Calculated properties

| crystal | symmetry | system | functional | calculated band gap [eV] |
|---|---|---|---|---|
| CdZn2Se3 (cadmium zinc selenide) | I-4m2 | - | LDA | 0.86 |
| Al2SeS | R3m | on the lattice of Ga2SeS | r²SCAN+D3(BJ) | 1.42 |